Ag3Au4Sn2 (C2/m) was studied in DFT-HSE06 (remark: doubtful: it includes the strain energy of another functional's geometry), where its enthalpy of formation equals -0.06 eV/atom. C3GeSi2 (Cm) was studied in SCAN (remark: doubtful: it includes the strain energy of another functional's geometry), where its enthalpy of formation equals -0.09 eV/atom.